Computed values

beta-Ga2O3 (010) (clean surface), Cl atom (bonded to Mo, and to Ga of the surface; one of 2 alike) of intact adsorbed MoO2Cl2, surface concentration Γ = 0.73 nm⁻²
functional: r2SCAN on r2SCAN+rVV10 geometries
remark: the surface is metastable, as it has a lower form; at best metastable, as a reacted form is lower
initial-state Bader charge of Cl (no core hole): -0.53 e
Bader charge of Cl with the core hole (hole charge included): 0.08 e
ΔN_Bader of the adsorbate (core-hole state minus ground state, overestimates charge transfer): 0.31
spread of the Cl 2p3/2 initial-state shifts across like atoms (highest minus lowest): 0.20 eV